Computed values

[r2SCAN] amorphous In-Zn oxide (In:Zn = 1:5), Zn atom (bonded to 4 O at 1.96 to 2.01 Å), defect-free, quenched sample 5 (remark: such values missed their lab check; a learned potential made the glass; the sign means little, as η is near 1): ⁶⁷Zn C_Q = -11.7 MHz, asymmetry parameter of the nuclear quadrupole interaction = 0.93
[LAK on r2SCAN geometries] amorphous oxide of Ga and Zn in the atomic ratio 1:2, Zn atom (bonded to 4 O; 3.56 Å from the defect) at an O vacancy holding two H (charge +2; as one H on metal and a hydroxyl; the missing O was bonded to 1 Ga and 3 Zn; nearest metals Zn at 1.7 Å, Zn at 2.0 Å, Zn at 2.9 Å, Ga at 3.0 Å and Zn at 3.1 Å) (remark: such values missed their lab check; a learned potential made the glass; includes a lasting rearrangement of the glass; the sign means little, as η is near 1): ⁶⁷Zn C_Q = 18.4 MHz
[HSE06 on r2SCAN geometries] amorphous oxide of In and Zn in the atomic ratio 1:3, Zn atom (bonded to 5 O at 2.02 to 2.14 Å), melt-quench model no. 5, without defects (remark: such values missed their lab check; a learned potential made the glass; the sign means little, as η is near 1): ⁶⁷Zn C_Q = -14.6 MHz
[HSE06 on r2SCAN geometries] amorphous In-Ga-Zn oxide (In:Ga:Zn = 1:3:6), Zn atom (bonded to 4 O at 1.93 to 2.11 Å), defect-free, quenched sample 8 (remark: such values missed their lab check; a learned potential made the glass): ⁶⁷Zn C_Q = -24.9 MHz